First-principles data

DFT-PBEsol predicts that In2S (space group C2/m, monoclinic) has a ⟨d⟩ from the S site to its 5 NNs of 2.738 Å.